Computed values

According to r²SCAN+rVV10, P2/c InTaO4(010) on Pca21 HfO2(100) has an interface separation energy of 2.67 J/m2, a smallest cross-interface atomic separation of 2.14 Å and an interface dipole of -0.81 eV. At the r²SCAN+rVV10 level, a film of tetragonal HfO₂ (101) on rhombohedral Bi₂Se₃ (0001) shows an interface separation energy of 0.32 J/m2, a smallest cross-interface atomic separation of 2.95 Å and an interface dipole of 0.06 eV. At the r²SCAN+rVV10 with HSE06 band edges level, the tetragonal TiGa₃ (112)/monoclinic BiO₂ (100) interface (remark: this method failed a lab check: a barrier's change between two metals on one substrate) shows an Ec − EF at the interface of 1.51 eV and an EF − Ev at the interface of 0.80 eV. At the r²SCAN+rVV10 level, F-43m ZnTe(100) on Ima2 Ba2In2O5(100) shows a smallest cross-interface atomic separation of 1.84 Å.